DFT results

Task: estimate the LAK result for B33 ZrAl (r2SCAN structure, axes a < c < b).
Answer: ρ₀λ product along a (constant mean free path approximation) 7.29 ×10⁻¹⁶ Ω m², (ρ₀λ)_b, constant mean free path 22.2 ×10⁻¹⁶ Ω m², resistivity–mean free path product for transport along c, constant-λ approximation 21.1 ×10⁻¹⁶ Ω m² and ρλ (constant λ, from direction-averaged σ) 13.1 ×10⁻¹⁶ Ω m²

Q: What does LAK give for orthorhombic ruthenium antimonide RuSb (space group #62) (r2SCAN structure, axes b < a < c)?
A: The ρ₀λ product along a (constant mean free path approximation) is 15.6 ×10⁻¹⁶ Ω m², the (ρ₀λ)_b, constant mean free path is 9.33 ×10⁻¹⁶ Ω m², the resistivity–mean free path product for transport along c, constant-λ approximation is 14.6 ×10⁻¹⁶ Ω m² and the ρλ (constant λ, from direction-averaged σ) is 12.5 ×10⁻¹⁶ Ω m².

Task: estimate the LAK result for orthorhombic Sc6Pb5 intermetallic (space group #72) (r2SCAN structure, axes c < a < b).
Answer: ρ₀λ product along a (constant mean free path approximation) 39.7 ×10⁻¹⁶ Ω m², (ρ₀λ)_b, constant mean free path 43.2 ×10⁻¹⁶ Ω m², resistivity–mean free path product for transport along c, constant-λ approximation 43.5 ×10⁻¹⁶ Ω m² and ρλ (constant λ, from direction-averaged σ) 42.1 ×10⁻¹⁶ Ω m²

Task: estimate the LAK result for orthorhombic bismuth rhenium oxide BiReO4 (space group #63) (r2SCAN structure, axes a < c < b).
Answer: ρ₀λ product along a (constant mean free path approximation) 13.7 ×10⁻¹⁶ Ω m², (ρ₀λ)_b, constant mean free path 813 ×10⁻¹⁶ Ω m², resistivity–mean free path product for transport along c, constant-λ approximation 19.0 ×10⁻¹⁶ Ω m² and ρλ (constant λ, from direction-averaged σ) 23.7 ×10⁻¹⁶ Ω m²